First-principles data

Within PET-OMat-S (machine-learned potential), Zr2AuAs4 (P-4m2) is found to have an average volume per atom of 19.9 Å³ per atom.
Within DFT-PBEsol, PtPdSrBaH8 (Cm) is found to have a longitudinal wave speed cL in a polycrystal of 3.241 km/s, an isotropic aggregate VS of 1.698 km/s and a ΘD (elastic) of 242.4 K.